Simulation summary

Calculations on the reaction Ru(EtCp)(NC4H4) → C11H12NRu* + H* (by C-H scission; Ru(EtCp)(NC4H4) = (ethylcyclopentadienyl)(pyrrolyl)ruthenium) at a full inhibitor layer of aniline (bound by aniline → C6H6N* + ½ H2; 1.9 per nm²) on bare Ru(0001) (1.57 nm² cell) with r2SCAN+rVV10 (remark: a spectator ligand has slipped on or left its metal; the inhibitors move aside, over an unknown barrier) yield a q$_{B}$(reacting Ru, TS) from Bader charge analysis of 0.09 e, a q$_{B}$(reacting C, TS) from Bader charge analysis of -0.25 e and a q$_{B}$(reacting H, TS) from Bader charge analysis of -0.15 e.